{"compound": "SrCuP", "space_group": "P63/mmc", "method": "DFT-r2SCAN", "permittivity at 633 nm (ε1)": 20, "permittivity at 633 nm (ε2)": 7.0}
{"compound": "Rb₄Hg₃F₁₀", "space_group": "I4/mmm", "method": "DFT-r2SCAN", "hole mass (in the ab plane) [m_e]": 1.0}